Calculated properties

With HSE06 ΔSCF on r2SCAN+rVV10 geometries, we obtain for a surface Ge atom (bonded to H and 3 Si; 0.4 Å below the adsorbate-free surface's top heavy atom) beside reacted HCl (split into Cl (on Si) and H (on Ge)) on clean, dimerized Si₀.₅Ge₀.₅(100) with p(2x2) dimer buckling (adsorbate coverage of 0.82 per nm²) (remark: one random arrangement of the alloy; a 3p hole stands in for the 3d one; other products may be lower) a Ge 3d5/2 core-level binding energy (CLBE, from the surface's pre-adsorption vacuum level, aligned to one measured peak) of 34.22 eV and a Ge 3d5/2 binding energy shift relative to the substrate peak of 0.28 eV. With HSE06 ΔSCF on r2SCAN+rVV10 geometries, we obtain for a surface Ge atom (bonded to 3 Ge, and to Mo of the adsorbate; 0.5 Å below the adsorbate-free surface's top heavy atom) beside the adsorbed product of the step MoO2Cl2 → MoO2Cl* + Cl* on bare Ge(100) p(2×2) surface with tilted dimers (adsorbate coverage of 0.78 per nm²) (remark: its lab check passed, but had no case like this; a 3p hole stands in for the 3d one; the product may have lower forms) a Ge 3d5/2 core-level binding energy (CLBE, from the surface's pre-adsorption vacuum level, aligned to one measured peak) of 33.94 eV and a Ge 3d5/2 binding energy shift relative to the substrate peak of 0.12 eV.